Computed values

Within r²SCAN, Al<sub>3</sub>As<sub>3</sub>GaSb (#156) (biaxially strained by +2.4% in the (0001) plane) (remark: without LO-TO splitting) is found to have a top optical phonon of 366 cm⁻¹. SSe<sub>3</sub>Sn<sub>5</sub>Te (#160) was studied in SCAN0 (remark: doubtful), where its calculated smallest direct gap equals 0.944 eV. Within GGA-PBEsol, ordered Mg<sub>0.75</sub>Zn<sub>0.25</sub>O (#221) (biaxially strained by +1% in the (001) plane) (remark: without LO-TO splitting) is found to have a top optical phonon of 526 cm⁻¹. Within GGA-PBEsol, GeO<sub>8</sub>Si<sub>2</sub>Sn (#12) is found to have a volume of 9 Å³ per atom. C<sub>2</sub>GePZr<sub>4</sub> (#187) was studied in GGA-PBEsol, where its resistivity at 300 K equals 31 μΩ cm. NbNi2 (Cmcm) was studied in HSE (remark: doubtful; without LO-TO splitting), where its top optical phonon equals 255 cm⁻¹. Al<sub>2</sub>RhRu<sub>3</sub>Ti<sub>2</sub> (#123) was studied in PET-OMAD-S (machine-learned potential), where its shear modulus (Hill average) equals 106.8 GPa, its Young's modulus (Hill average) equals 272.2 GPa, its elastic constant C11 equals 372.2 GPa, its elastic constant C12 equals 120.5 GPa, its elastic constant C13 equals 114.5 GPa and its elastic constant C33 equals 370.0 GPa. IrPt (#129) (in the FePt lattice) was studied in r²SCAN (remark: doubtful: it relaxed to a cell whose proportions differ from the given one's by over 8%; without LO-TO splitting), where its top optical phonon equals 224 cm⁻¹. Within GGA-PBEsol, AgAsCl<sub>6</sub>Cs (#5) (under uniaxial strain of -0.5% in the [001] direction) is found to have a calculated band gap of 0.0 eV. SrLuCuS3 (Cmcm) was studied in PET-OMAD-S (machine-learned potential) (remark: without LO-TO splitting), where its top optical phonon equals 293 cm⁻¹. titanium tritelluride (TiTe<sub>3</sub>) (#11) (2 GPa) was studied in r²SCAN+D3(BJ), where its lattice constant a equals 5.809 Å, its lattice constant b equals 3.685 Å, its lattice constant c equals 9.739 Å, its density equals 6.935 g/cm³, its mean distance to the nearest neighbour equals 2.801 Å and its shortest distance from Ti to its first shell of neighbours equals 2.796 Å. Within MACE-MPA-0 (machine-learned potential), InOY<sub>3</sub> (#221) is found to have a shear modulus (Hill average) of 46.38 GPa, a Young's modulus (Hill average) of 114.2 GPa, an elastic constant C11 of 127.0 GPa, an elastic constant C12 of 42.62 GPa, an elastic constant C44 of 49.43 GPa and a Poisson's ratio (Hill average) of 0.231. RbCuO2 (Cmcm) (on the lattice of CsCuO2) was studied in TM, where its calculated band gap equals 1.0 eV. InNiSb (#216) was studied in DFT-LDA, where its density of states within about 0.2 eV of the Fermi level equals 0.361 states/eV per atom, its mean Fermi velocity equals 7.531 10⁵ m/s, its shear modulus (Hill average) equals 36.90 GPa, its Young's modulus (Hill average) equals 99.07 GPa, its elastic constant C11 equals 167.9 GPa and its elastic constant C12 equals 73.29 GPa. AgAsCsK (#40) was studied in GGA-PBEsol, where its volume equals 32 Å³ per atom. GaNaO<sub>4</sub>Pb (#82) (in the NaGaGeO<sub>4</sub> lattice) was studied in HSE, where its mean distance to the nearest neighbour equals 1.900 Å and its mean distance from the Pb site to its 4 nearest neighbours equals 2.025 Å.